First-principles data

Formula, Symmetry, System, Functional, Result, lab value
Ba3Ge4Ta6O26, P-62m, -, r2SCAN meta-GGA, density 6.46 g/cm³; energy above competing phases 15 meV/atom; cohesive energy 6.49 eV/atom, -
Na2TeI2Cl4, C2/m, -, r2SCAN+rVV10, density 3.59 g/cm³; energy above competing phases 101 meV/atom; cohesive energy 2.55 eV/atom, -
3R-NbS2, R3m, -, r2SCAN meta-GGA, density 4.20 g/cm³; energy above competing phases -22 meV/atom; cohesive energy 5.33 eV/atom; states at Fermi level 0.53 per eV per atom, "density 4.4 g/cm³ (rhombohedral, 298 K); NbS2 (phase not stated): cohesive energy 5.68 eV per atom"
AgScS2, C2, -, r2SCAN meta-GGA, density 4.55 g/cm³; energy above competing phases -8 meV/atom; cohesive energy 4.63 eV/atom, -
YNb4TcRu4, P4/mmm, -, r2SCAN meta-GGA, density 9.55 g/cm³; energy above competing phases 13 meV/atom; cohesive energy 6.46 eV/atom; states at Fermi level 0.55 per eV per atom, -
PtInGa, F-43m, -, DFT (PBE), density 10.24 g/cm³; energy above competing phases 50 meV/atom; cohesive energy 3.97 eV/atom; states at Fermi level 0.41 per eV per atom, -
BaLaSbSe, F-43m, -, r2SCAN meta-GGA, density 5.46 g/cm³; energy above competing phases 77 meV/atom; cohesive energy 4.64 eV/atom, -
CsSnCl3, R-3c, -, r2SCAN+rVV10, density 3.56 g/cm³; energy above competing phases 25 meV/atom; cohesive energy 3.34 eV/atom, "CsSnCl3 (monoclinic, P21/c): density 3.45 g/cm³ (single crystal, directly measured density)"
ThMg2C2, P-3m1, -, r2SCAN+rVV10, density 6.46 g/cm³; energy above competing phases 134 meV/atom; cohesive energy 5.19 eV/atom, -
K4Li5Au, I4/mmm, no spin, r2SCAN meta-GGA, density 1.64 g/cm³; cohesive energy 1.58 eV/atom; states at Fermi level 0.556 per eV per atom, -
PbC4O4, P4/mmm, -, r2SCAN meta-GGA, density 4.17 g/cm³; energy above competing phases 415 meV/atom; cohesive energy 5.60 eV/atom, -
SrSnS2, R-3m, -, r2SCAN meta-GGA, density 4.24 g/cm³; energy above competing phases 102 meV/atom; cohesive energy 4.12 eV/atom, -
BeCO3, Cmc21, -, r2SCAN meta-GGA, density 2.24 g/cm³; energy above competing phases 193 meV/atom; cohesive energy 5.85 eV/atom, -
RbZnSb, P63/mmc, -, r2SCAN+rVV10, density 4.59 g/cm³; energy above competing phases -95 meV/atom; cohesive energy 2.26 eV/atom, -
Tl2NiSiS4, I4/mcm, -, r2SCAN+rVV10, density 5.77 g/cm³; energy above competing phases 42 meV/atom; cohesive energy 3.94 eV/atom, -
Na2PdTeSe, Cmc21, -, r2SCAN meta-GGA, density 4.80 g/cm³; energy above competing phases 37 meV/atom; cohesive energy 3.08 eV/atom, -
Al(HF2)F2, Cccm, -, r2SCAN meta-GGA, density 2.81 g/cm³; energy above competing phases 31 meV/atom; cohesive energy 4.67 eV/atom, -
BiAlWO6, P3, -, r2SCAN+D4, density 7.70 g/cm³; energy above competing phases 37 meV/atom, -
CaAg2Si2, I4/mmm, -, r2SCAN meta-GGA, density 5.44 g/cm³; energy above competing phases 10 meV/atom; cohesive energy 3.73 eV/atom; states at Fermi level 0.26 per eV per atom, -
IrPS, Pmn21, -, r2SCAN meta-GGA, density 9.03 g/cm³; energy above competing phases 46 meV/atom; cohesive energy 5.33 eV/atom, "IrPS (pyrite type): density 9.4 g/cm³ (298 K, X-ray density)"
LiMgPdSn, F-43m, -, DFT (PBEsol), density 6.41 g/cm³; states at Fermi level 0.27 per eV per atom, -
Mg3In2N, R-3m, -, r2SCAN meta-GGA, density 4.65 g/cm³; energy above competing phases 39 meV/atom; cohesive energy 2.87 eV/atom; states at Fermi level 0.26 per eV per atom, -
LuHfIr2, Fm-3m, -, DFT (PBEsol), density 17.39 g/cm³; states at Fermi level 0.74 per eV per atom, -
Tl2Si4O9, P63/m, -, r2SCAN meta-GGA, density 5.89 g/cm³; energy above competing phases 43 meV/atom; cohesive energy 5.79 eV/atom, -